formula & symmetry & case & functional & remark & ΔE$_{sub}$ [eV] \\
\hline
tetragonal MnFeSi$_{2}$ & P4/mmm & Ru$_\text{Fe}$ defect, substitution level 1/8 & vdW-DF-cx & doubtful: it includes the strain energy of another functional's geometry & 0.15 \\
orthorhombic HfPd$_{2}$Cu & Pmmn & Ti$_\text{Hf}$ defect, substitution level 1/8 & GGA-PBEsol & - & 0.49 \\
hexagonal Nb$_{2}$MoVS$_{8}$ & P-6m2 & Br$_\text{S}$ defect (site 2 of 4), substitution level 1/24 & vdW-DF-cx & doubtful: it includes the strain energy of another functional's geometry & 0.90 \\
tetragonal TiCuAl & I4mm & Ag$_\text{Cu}$ defect, substitution level 1/9 & r2SCAN+rVV10 & - & 0.60 \\
orthorhombic ordered Hf$_{0.25}$Zr$_{0.5}$Ti$_{1.25}$N & Pmm2 & P$_\text{N}$ defect (next to 1 Hf and 5 Ti), substitution level 1/12 & MACE-MPA-0 (machine-learned potential) & - & 2.16 \\
monoclinic CsC$_{2}$N$_{5}$ & C2/c & Ge$_\text{C}$ defect (2-fold site), substitution level 1/8 & r²SCAN & - & 3.46 \\
MgAl2O4 spinel & Fd-3m & Er substituting for Mg, 1 in 8 & GGA-PBEsol & - & 1.15 \\
rhombohedral ordered W$_{0.5}$Mo$_{0.5}$STe & R3m & Cr$_\text{Mo}$ defect, substitution level 1/4 & PET-OMat-S (machine-learned potential) & doubtful: it includes the strain energy of another functional's geometry & 0.69 \\
triclinic ZnGa$_{2}$SSe$_{3}$ & P1 & Hg$_\text{Zn}$ defect, substitution level 1/5 & r²SCAN & - & 1.27 \\
YAuBi2 & P4/mmm & In substituting for Bi, 1 in 16 & GGA-PBEsol & - & -0.09 \\
RhSbS$_{3}$ & - & Ni$_\text{Rh}$ defect in a sheet, substitution level 1/8 & r2SCAN+rVV10 & - & 0.33 \\
orthorhombic Pt$_{5}$Al$_{3}$ & Pbam & Ni$_\text{Pt}$ defect (next to 5 Al and 7 Pt), substitution level 1/20 & HSE & - & 0.64 \\